Computed values

* zeta-Nb2O5, Cr_i defect: DD-RSH-CAM nearest-neighbour distance d_NN of Cr (neighbour: O), charge +5 1.88 angstrom, nearest-neighbour distance d_NN of Cr (neighbour: O), charge +3 1.92 angstrom, nearest-neighbour distance d_NN of Cr (neighbour: O), charge +2 1.93 angstrom, nearest-neighbour distance d_NN of Cr (neighbour: O), charge +1 1.94 angstrom, nearest-neighbour distance d_NN of Cr (neighbour: O), charge 0 1.94 angstrom